First-principles data

compound  symmetry  case  measured  method  remark  result
NaCaYCdF8  Pmmm  -  -  DFT-r2SCAN  -  ρ 4.39 g/cm^3; E_hull (compound itself excluded from the hull) 17 meV/atom; cohesion energy 4.96 eV atom⁻¹
Cd4SiS6  Cc  anion: S  -  DFT-HSE06  -  ΔE_hydrolysis (to H2S) -1.09 eV per H₂O
(30-1) Be2Sn2AsP3 surface  C2  -  -  r2SCAN+rVV10  -  surface energy σ 1.14 J m-2
LaAuIn  P-62m  -  -  r2SCAN+rVV10  -  ρ 9.98 g/cm^3; E_hull (compound itself excluded from the hull) -50 meV/atom; cohesion energy 4.42 eV atom⁻¹; DOS at EF 0.44 per eV per atom
Sr3Ga2O6  I4/mmm  -  -  r2SCAN (on a learned potential's structures, which DFT didn't relax again where its forces were small, with any size correction from that potential's own relaxations)  -  lowest energy barrier for long-range migration of interstitial Cu 0.256 eV
Sr2Al6O11  Pnnm  point defect Cl(i)  -  r2SCAN, against HSE06's band edges  -  EA − EV 2.03 eV; depth of the defect's deepest level from the nearer band edge 2.03 eV
berndtite (SnS2)  P-3m1  -  -  rev-vdW-DF2  -  barrier height for layer gliding 2.18 meV/Å²; energy barrier for interlayer sliding at the more resistant gap if two exist 2.18 meV/Å²
NpAsTe  P21/m  (001) surface  -  DFT-r2SCAN  -  ΔE_ads(CO) at the r²SCAN level -0.57 eV; r²SCAN adsorption energy of C 4.96 eV; ΔE(C*) − ΔE(CO*) computed with r2SCAN 5.53 eV
W3B  Cmcm  -  -  DFT-r2SCAN  -  ρ 17.59 g/cm^3; E_hull (compound itself excluded from the hull) 77 meV/atom; cohesion energy 7.65 eV atom⁻¹; DOS at EF 0.49 per eV per atom
h-YInO3  -  -  -  r2SCAN+rVV10  -  modulus of rigidity (G) 64 GPa; E 170 GPa
TbIrGa3  Pnma  -  -  DFT-r2SCAN  4f moments left out  magnetization M 0.00 μB per atom
CaMoO4  I41/amd  -  CaMoO4 (scheelite, I41/a): bulk modulus = 81.5 GPa (298 K, isothermal, K' fixed at 4, high-pressure X-ray diffraction)  r2SCAN+rVV10  -  bulk modulus B 84 GPa
ZnN2H4Te  P21  -  -  DFT-HSE06  -  calculated smallest valence-to-conduction band separation at the same k-point 3.34 eV
(20-21) CaAgGe surface  P-62m  -  -  DFT-r2SCAN  -  surface energy σ 0.90 J m-2
Ca3Zn3Ga8  Immm  -  -  DFT-r2SCAN  -  magnetization M 0.00 μB per atom
Ca2BNF12  R-3m  nonmagnetic calculation  -  r2SCAN0  -  V/N 14.3 Å^3/atom
Ni2Pt7  P-31m  -  -  DFT-r2SCAN  -  enthalpy of formation -0.09 eV atom⁻¹
Ag2GeTe2S  Cmc21  -  -  DFT-r2SCAN  -  ρ 5.70 g/cm^3; E_hull (compound itself excluded from the hull) 50 meV/atom; cohesion energy 2.97 eV atom⁻¹
Sc3OsC4  Immm  -  -  DFT-PBEsol  -  ρ 6.87 g/cm^3; E_hull (compound itself excluded from the hull) -17 meV/atom; DOS at EF 0.33 per eV per atom
MoSn2  P6222  -  -  DFT-r2SCAN  -  elongation of the Wulff polyhedron 1.1; flatness of the equilibrium crystal habit 1; average surface energy of the equilibrium crystal shape 1.15 J m-2; E_f of a 5 nm nanoparticle 0.252 eV atom⁻¹; sphericity of the equilibrium crystal shape 0.94
(110) Fe5Al3B2 surface  P4/mbm  -  -  DFT-r2SCAN  -  r²SCAN adsorption energy of F -2.14 eV
Hf15WO32  P1  -  -  DFT-r2SCAN  -  enthalpy of formation -3.67 eV atom⁻¹
BaZrO3  P63/mmc  -  BaZrO3 (Pm-3m): density = 6.26 g/cm³ (pycnometry)  DFT-r2SCAN  -  ρ 5.94 g/cm^3; E_hull (compound itself excluded from the hull) 66 meV/atom; cohesion energy 6.77 eV atom⁻¹
Cu9Ag  Pmmm  -  -  DFT-r2SCAN  -  modulus of rigidity (G) 49 GPa; E 134 GPa